DFT results

Ba2CuMoO6 (No. 139)
functional: r²SCAN+U
average volume per atom: 13.4 Å³/atom

AlMg2S8Sc3 (No. 166)
functional: r2SCAN meta-GGA
average volume per atom: 21.0 Å³/atom

LiCaBr3Cl2 (Ima2)
functional: HSEsol
average volume per atom: 28.1 Å³/atom

BaLaN4TiZr (No. 99)
functional: r²SCAN+rVV10
average volume per atom: 15.9 Å³/atom

Ga2Ge4Sr3 (No. 157)
functional: r2SCAN meta-GGA
average volume per atom: 25.1 Å³/atom

Ag3AsNd (No. 129), no spin
functional: r2SCAN meta-GGA
average volume per atom: 22.1 Å³/atom

Ga2Te5 (digallium pentatelluride) (No. 14)
functional: r²SCAN+rVV10
average volume per atom: 33.5 Å³/atom

Ni6O7 (No. 2)
functional: r²SCAN+U
average volume per atom: 9.5 Å³/atom